{"compound": "ordered In0.8Al0.2P0.2Sb0.8", "space_group": "Imm2, no. 44", "method": "DFT-PBEsol", "average DOS within approximately ±0.2 eV of the Fermi level [states/eV per atom]": 0.015, "Hill shear modulus [GPa]": 23.71, "isotropic Young's modulus in the Voigt–Reuss–Hill (VRH) scheme [GPa]": 61.09, "Voigt-Reuss-Hill Poisson ratio ν_VRH": 0.288, "empirical-model Hv [GPa]": 3.581, "polycrystalline longitudinal sound velocity [km s⁻¹]": 3.865}
{"compound": "Hf3Se", "space_group": "Cmcm", "system": "(010) surface, 10.2 Å film", "method": "N12", "average DOS within approximately ±0.2 eV of the Fermi level [states/eV per atom]": 1.127}
{"compound": "MgLaCu2(10-10) surface", "space_group": "P6_3/mmc, no. 194", "system": "4.0 Å thick film", "method": "DFT-PBEsol", "remark": "doubtful", "average DOS within approximately ±0.2 eV of the Fermi level [states/eV per atom]": 1.028}
{"compound": "MnCo3(11-20) surface", "space_group": "P-6m2, no. 187", "system": "6.1 Å thick film", "method": "DFT-r2SCAN", "average DOS within approximately ±0.2 eV of the Fermi level [states/eV per atom]": 0.705, "spin polarisation near the Fermi level [%]": -66.34, "highest spin moment of any atom [μB]": 4.149}
{"compound": "ZrSnS2Te2", "space_group": "Pm, no. 6", "system": "two-dimensional structure, layer count 2", "method": "DFT-r2SCAN", "average DOS within approximately ±0.2 eV of the Fermi level [states/eV per atom]": 0.252}
{"compound": "Fe2Ga3", "space_group": "P-3m1, no. 164", "method": "DFT-r2SCAN", "average DOS within approximately ±0.2 eV of the Fermi level [states/eV per atom]": 0.293, "spin polarisation near the Fermi level [%]": -24.36, "highest spin moment of any atom [μB]": 2.474}
{"compound": "Ni5GeS2", "space_group": "I4/mmm, no. 139", "method": "HISS", "average DOS within approximately ±0.2 eV of the Fermi level [states/eV per atom]": 0.389}
{"compound": "Ti8C2N", "space_group": "C2/m", "system": "(001) surface, 9.0 Å film", "method": "DFT-r2SCAN", "average DOS within approximately ±0.2 eV of the Fermi level [states/eV per atom]": 1.094}